Simulation summary

* ZnScGaO4 [R3m]: r²SCAN+rVV10 shear modulus 68 GPa, Young's modulus 182 GPa
* hexagonal In1 Mg2 [#189]: r2SCAN density 4.00 g/cm³, energy above competing phases -7 meV/atom, cohesive energy 2.07 eV/atom, states at Fermi level 0.32 per eV per atom
* monoclinic Ge1 In2 Mg1 N4 [#7]: r2SCAN shear modulus 73 GPa, Young's modulus 188 GPa
* tetragonal Al3 Au1 Ni4 [#123]: r2SCAN density 8.67 g/cm³, energy above competing phases 33 meV/atom, cohesive energy 4.60 eV/atom, states at Fermi level 0.54 per eV per atom